{"compound": "I4/mmm Ca2ZnN2(110) on C2/c BiO2(001)", "method": "r²SCAN+rVV10 with HSE06 band edges", "valence band offset of Ca2ZnN2 with respect to BiO2 [eV]": 1.84, "conduction band offset of Ca2ZnN2 with respect to BiO2 [eV]": 1.13}
{"compound": "crystalline TiN on an a-Al2O3 substrate, with 4.5 interfacial O atoms per nm²", "method": "r²SCAN with HSE06 band edges", "remark": "a learned potential made the glass; doubtful", "Φ_Bp [eV]": 2.882}